DFT results

MgO (Fm-3m), Sc on Mg's site next to a vacancy of O, charge +1 by r2SCAN (remark: such values missed their lab check, which had only other elements; the frozen core may make Mg's shifts 10 to 20% too large) → initial-state EB(defective) − EB(pristine) for Mg 2p, averaged over 4 atoms 2.4 Å from the defect center 0.43 eV, initial-state Mg 2p core-level binding-energy shift relative to the perfect crystal (single atom 3.2 Å from the defect center, lower value of the 2 inequivalent sites at that distance) 0.39 eV, magnesium 2p initial-state chemical shift in binding energy, referenced to the perfect lattice and averaged over the 3 atoms in the higher-valued of 2 distinct sets lying 3.2 Å from the centre of the defect 0.47 eV